transition-state theory on r²SCAN+rVV10 predicts that the reaction P-O + H2 → P-H + H-O of one molecule with one P-O bond in phosphosilicate glass (PSG) with P:Si = 1:8 (Si32P4O74 model) (one scissile bond (1.58 Å, chosen for a low TS), attacked P center bound to 4 O, leaving-group O to 1 P and 1 Si at 143° to the scissile bond) (remark: not checked against measurements; the glass is a bond-switching model; the highest of 2 saddles; the H passes by way of another atom; a higher saddle may lie on the way; no tunnelling or back reaction) has a log10 of the attempt frequency in s⁻¹ at 900 °C, including the zero-point energy factor of 11.3.

hybrid DFT (HSE06) gives Pca21-phase ZrO2 with calcium on 3.12% of its cation sites, 1.56% of its O sites vacant to compensate and a further 3.12% vacant without compensation (σ = 0, single SQS configuration, Zr31CaO61) (remark: not checked against measurements) a bulk modulus (Voigt–Reuss–Hill average) of 200 GPa and a G_VRH of 96 GPa.

LAK with a full core hole on r²SCAN geometries gives an O atom (neighbours Ga at 1.86 Å (which has 4 O), In at 2.10 Å (6 O), In at 2.11 Å (6 O)) in amorphous mixed oxide of indium, gallium and zinc in the atomic proportions 4:2:3 (defect-free quenched model 3 in its rearranged, lower-energy state, convolved with a 1 eV broadening function, energy axis calibrated on the observed ZnO peak) (remark: such values missed their lab check; a learned potential made the glass) an O K-edge onset energy (σ = 0.25 Mb) of 531.63 eV, a centroid energy of the O K-edge absorption spectrum between 528 and 548 eV of 538.36 eV, an O K-edge XAS peak position (1st of 3 peaks) of 533.4 eV, an E_peak (O K-edge XAS, 2nd of 3 peaks) of 536.8 eV and an oxygen K-edge NEXAFS peak position (3rd peak out of 3) of 538.9 eV.

RPBE//rev-vdW-DF2 predicts that Si2* on Co/Si-terminated CoSi(100) (remark: the same calculation in rev-vdW-DF2 missed its lab check) has a formation energy (reference species: SiH4(g), H2(g)) of -0.44 eV.

DFT (r2SCAN) predicts that an In atom (neighbours O at 2.08, 2.10, 2.14, 2.16 and 2.25 Å; nearest metal In at 3.16 Å; 2.79 Å from the defect) at interstitial H (charge +1; as a hydroxyl; nearest metals Zn at 2.4 Å, In at 2.8 Å, Zn at 2.8 Å, Zn at 2.8 Å and In at 2.9 Å) in amorphous InZnO_x (In/Zn = 1/5) (remark: not checked against measurements; a learned potential made the glass; includes a lasting rearrangement of the glass; without the cell's charged background, about 0.2 eV higher per unit of positive charge; with the core hole its sign may differ) has an initial-state indium 1s core-electron binding energy minus its mean value in the film without defects of -0.07 eV and an initial-state ΔBE(In 1s) vs. the same atom without the defect of -0.20 eV.

optB88-vdW//rev-vdW-DF2 predicts that CCCHCCHCC(ads) → CCHCCHCC(ads) + C(ads) on Ru(10-15) (remark: not checked against measurements) has a reaction energy with each species adsorbed separately of -0.02 eV.

DFT (r2SCAN) gives slip by 1/3[2-1-10] on (0001) in ZnO (P63mc) (in the shuffle set) a slip vector magnitude of 3.236 Å.

rev-vdW-DF2 predicts that Mo(CO)6 on Mo(110) with 4.6 preadsorbed CO per nm² (1.75 nm² surface supercell) has a net QTAIM charge on the adsorbate of -2.83 e, a Δφ on adsorption of 0.05 eV and a wavenumber of the stiffest harmonic adsorbate mode of 2044 cm-1.

B2GP-PLYP-D3(BJ)//ωB97X-D3(BJ) gives the gas-phase dissociative electron attachment e⁻ + GaCl(NMe3) → Ga(NMe3) + Cl⁻ (remark: not checked against measurements) a thermochemical threshold Eth(0 K) of 1.30 eV.

LAK on r²SCAN geometries predicts that an O atom (bonded to 2 In and 1 Ga; 2.75 Å from the defect) at interstitial H (charge -1; as H on metal; nearest metals Zn at 1.6 Å, In at 2.0 Å, Ga at 2.9 Å, Ga at 3.1 Å and In at 3.3 Å) in a-InGaZnO4 at a low density of 5.24 g/cm³ (remark: such values missed their lab check; a learned potential made the glass; usually not the lowest form at this charge) has an electric quadrupole coupling constant C_Q of the O-17 nucleus of 4.39 MHz.

transition-state theory on rev-vdW-DF2//r²SCAN+rVV10 predicts that the reaction [C2H5O]* + Ru(tmm)(CO)3 → [C2H5O]Ru(tmm)(CO)2* + CO (Ru(tmm)(CO)3 = tricarbonyl(trimethylenemethane)ruthenium) at a full inhibitor layer of ethanol (bound by EtOH + OH* → C2H5O* + H2O; 5.6 per nm²) on Cu2O(100) model of the Cu native oxide, with 5.6 bridging OH sites per nm² (in-plane cell area 1.43 nm², pressure of the gas 10 Pa) (remark: not checked against measurements; from a constrained structure, not a true saddle; the final products' energy is unknown; with estimated vibrations) has a lg(r_net / s⁻¹) per site, competing pathways excluded, T = 150 °C of -47.0, a lg(r_net / s⁻¹) per site, competing pathways excluded, T = 250 °C of -38.2 and a lg(r_net / s⁻¹) per site, competing pathways excluded, T = 350 °C of -32.1.

r²SCAN+rVV10 predicts that a free-standing (100) slab of nonpolar orthorhombic (Pbcn) HfO2 with 4 cation layers (clean slab, indexed to a 4.9 × 5.7 × 5.2 Å bulk cell) (remark: not checked against measurements) has a mean nearest-neighbor cation–anion distance in cation layer 1 from the surface (two-face average) of 2.010 Å and a mean nearest-neighbor cation–anion distance in cation layer 2 from the surface (two-face average) of 2.080 Å.

r²SCAN+rVV10 gives SiHCl3 adsorbed on Si(100)-(2×1):H with one H per dimer atom (1.18 nm² surface unit cell) (remark: not checked against measurements) a molecular adsorption energy (negative if bound) of -0.30 eV.

a collision-limit estimate on PBE0-D3(BJ) with Lindemann falloff predicts that the gas-phase reaction Hdmpd → CH3C(CH3)CHCCH2 + CH3 (Hdmpd: 2,4-dimethyl-1,3-pentadiene, dmpd: 2,4-dimethylpentadienyl) (remark: not checked against measurements) has a log k upper limit (base 10, k in s⁻¹) at 300 °C and 100 Pa N2 of -12.4.

DFT (r2SCAN) predicts that a substitutional O dopant (OGe) in Ge (at the measured lattice, charge -2, atom: Ge with 1 O at 1.83 Å and 3 Ge at 2.44 to 2.56 Å, 1.8 Å from the defect) has a net Bader charge on Ge in the ground state of 0.60 e and a Bader charge difference Δq of Ge (defective minus pristine crystal) of 0.60 e.

RPBE on rescaled r²SCAN geometries gives an unsupported (111) film with a thickness of 2.18 nm, made of NiSi2 (Fm-3m) (21 atomic planes, Si termination top and bottom, bulk-truncated d12(Si–Ni) = 0.78 Å, 300 K, I ∥ [10-1]) (remark: not checked against measurements) a ballistic-limit G/W of 14.7 G₀/nm, a Sharvin conductance per unit area of 0.516 ×10¹⁵ S/m², an area-normalized ballistic conductance relative to bulk of 0.866 and a ratio of electrical conductivity to that of the bulk for a common constant relaxation time of 0.679.